{"compound": "NaLi₂Rh₃S₆", "space_group": "R3̄, no. 148", "method": "DSH", "calculated smallest direct gap [eV]": 2.494}
{"compound": "SnHgSeTe", "space_group": "I4̄m2, no. 119", "method": "DFT (PBEsol)", "electronic DOS in a window of about ±0.2 eV centered on the Fermi energy [states/eV per atom]": 0.309}
{"compound": "C₄H₆N₆O₃", "space_group": "C2/c, no. 15", "method": "DD-RSH-CAM", "calculated energy gap [eV]": 5.48}
{"compound": "beta-ZrSi", "space_group": "Cmcm", "system": "+0.75% uniaxial strain along [100]", "method": "HISS", "calculated energy gap [eV]": 0.00, "experiment": "unstrained ZrSi (phase not stated): band gap 0 eV (metallic, no gap)"}
{"compound": "MgWN₂", "space_group": "P6₃/mmc, no. 194", "system": "+1% biaxial strain in the (0001) plane", "method": "r2SCAN meta-GGA", "remark": "doubtful: two programs disagree under PBEsol", "effective mass of electrons [mₑ]": 0.46}
{"compound": "Ta₃V₄", "space_group": "I4/mmm, no. 139", "method": "r2SCAN meta-GGA", "unit-cell parameter a [Å]": 3.125, "c lattice constant [Å]": 22.02, "ρ_calc [g/cm³]": 11.53, "⟨dNN⟩ [Å]": 2.683}
{"compound": "4H-ZnS", "system": "+2% uniaxial strain along [0001], other dimensions held", "method": "DFT (PBEsol)", "minimum optical phonon frequency ω_min at the Γ point (imaginary modes negative) [cm^-1]": 51.82, "one-third of the trace of the high-frequency dielectric tensor": 6.048, "directionally averaged long-wavelength refractive index": 2.459, "experiment": "unstrained ZnS (cubic, F-43m): electronic permittivity 5.13, refractive index 2.35 (at 633 nm, bulk)"}
{"compound": "ZrRuCoGa", "space_group": "F-43m", "method": "PET-OMat-S (machine-learned potential)", "polycrystalline longitudinal elastic wave velocity vl [km s⁻¹]": 5.625, "transverse wave speed cT in a polycrystalline solid [km s⁻¹]": 2.972, "Debye temperature from elastic wave velocities [K]": 402.9}
{"compound": "Mg₅HgS₄Se₂", "space_group": "P3m1, no. 156", "system": "-4.5% biaxial strain in the (11-20) plane", "method": "r2SCAN meta-GGA", "threshold energy for strong absorption (10 per micrometer) [eV]": 3.585, "R at 589 nm [%]": 15.87, "n(589 nm)": 2.304, "k at 589 nm": 0.194, "n(193 nm)": 2.892, "k at 193 nm": 1.486}
{"compound": "La₆Bi₃PTe₂", "space_group": "C2/m, no. 12", "method": "AM05", "remark": "doubtful: it includes the strain energy of another functional's geometry", "E_form [eV per atom]": -1.29}
{"compound": "Ba₄Rh₂AgAuN₂", "space_group": "P4/mmm, no. 123", "system": "P4/mmm order with 0% unlike pairs", "method": "TM", "electronic DOS in a window of about ±0.4 eV centered on the Fermi energy [states/eV per atom]": 0.428}
{"compound": "CaCu₄As₂", "space_group": "P4₂/mnm, no. 136", "method": "DFT (PBEsol)", "volume [Å3/atom]": 15.1}
{"compound": "Mg₂MoO₄", "space_group": "C2/c, no. 15", "method": "PET-OMat-S+D3(BJ) (machine-learned potential)", "incompressibility [GPa]": 44}
{"compound": "MoCo5Pt6", "space_group": "Immm", "method": "DFT (PBEsol)", "maximum distance from Mo to its first-shell neighbors [Å]": 2.674}
{"compound": "Ge2ZrSnO6", "space_group": "Pm", "method": "DFT (PBEsol)", "E_form [eV per atom]": -1.97}
{"compound": "Mg4Sc5Ni", "space_group": "P4/mmm", "method": "vdW-DF-C09", "electronic DOS in a window of about ±0.2 eV centered on the Fermi energy [states/eV per atom]": 0.999}